Simulation summary

| Crystal | Functional | Remark | Result |
|---|---|---|---|
| SiB3 (110)/PtS (110) junction | r2SCAN+rVV10 | - | W_sep 2.56 J m⁻²; smallest cross-interface atomic separation 1.88 angstrom; interfacial dipole energy -1.02 eV |
| Sc5Ge3 (0001)/Bi2Se3 (0001) junction | r2SCAN+rVV10 | - | smallest cross-interface atomic separation 2.59 angstrom; interfacial dipole energy -2.69 eV |
| HfTe5 (010)/TaN (10-10) (P-62m) junction | r2SCAN+rVV10 | - | W_sep 1.28 J m⁻²; smallest cross-interface atomic separation 2.74 angstrom; contact potential difference Φ(HfTe5) − Φ(TaN) -0.20 eV |
| Fm-3m SrSe(100) on P21/m HfSe3(001) | r2SCAN+rVV10 with HSE06 band edges | - | hole barrier from SrSe into HfSe3 0.20 eV; electron barrier from HfSe3 into SrSe 2.31 eV |
| interface between ZrNi and diamond (001) | r2SCAN with HSE06 band edges | this method failed its lab check | barrier height ΦBn 4.07 eV; barrier height ΦBp 1.23 eV |
| Al2O3 (11−20) (corundum type)–Pd (111) interface | r2SCAN+rVV10 | - | interfacial separation 1.83 angstrom |
| ZnSiAs2 (100)/AlInN2 (100) [wurtzite (11-20)] stack | r2SCAN+rVV10 with HSE06 band edges | - | hole barrier from ZnSiAs2 into AlInN2 1.48 eV; electron barrier from AlInN2 into ZnSiAs2 0.66 eV |
| P63/mmc Cr2AlC(0001) on Pm-3n V3Sb(110) | r2SCAN+rVV10 | - | W_sep 5.21 J m⁻²; smallest cross-interface atomic separation 2.07 angstrom; contact potential difference Φ(Cr2AlC) − Φ(V3Sb) 0.91 eV |
| interface between Mg and InP (110) | r2SCAN | - | interfacial energy per unit area (γ_int) -0.48 J m⁻² |
| cubic ZrO2 (111) (distorted by relaxation)/Rh (111) junction | r2SCAN+rVV10 | it rests on a soft mode; an idealized interface; this method failed its lab check | relaxed-ion A/C of the interface 0.6 m²/F; interface contribution to EOT (relaxed ions) 0.2 angstrom |
| I-42d ZnGeAs2(110) on Fd-3m Ge(110) | r2SCAN+rVV10 | - | W_sep 2.08 J m⁻²; min. cross-interface atomic distance 2.39 angstrom; dipole at the interface -0.04 eV |
| 4H SiC (10-10) covered by MoSi2 (001) | r2SCAN+rVV10 with HSE06 band edges | this method failed a lab check: a barrier's change between two metals on one substrate | barrier height ΦBn 1.44 eV; barrier height ΦBp 1.70 eV |